Calculated properties

Compound & Symmetry & System & Method & Remark & Result \\
\hline
MgF2 (110) surface & - & top Mg atom (originally bonded to 5 F) carrying 1 C2H5 (the surface has 1 F fewer), 1.58 nm² cell & r2SCAN+rVV10 & - & q_Bader(Mg) 1.77 e; total Bader charge on the ligands -0.79 e; Δz(Mg), outward positive 0.09 Å; shortest Mg–surface bond length 1.96 Å; Nb(Mg–surface), remaining 4 \\
alpha-silicon nitride & - & Mg interstitial (Mg_i) & r2SCAN meta-GGA & the guest may have taken a host atom's site; this charge state isn't settled & Q_Bader(Mg), q = -1 1.71 e; Q_Bader(Mg), q = -2 1.70 e; Q_Bader(Mg), q = -3 1.70 e; Q_Bader(Mg), q = -4 1.70 e \\
ordered Ga0.75Al0.25P & P-43m & Mg interstitial (Mg_i), an ordered alloy & r2SCAN meta-GGA & - & Q_Bader(Mg), q = +2 1.65 e; Q_Bader(Mg), q = 0 1.62 e \\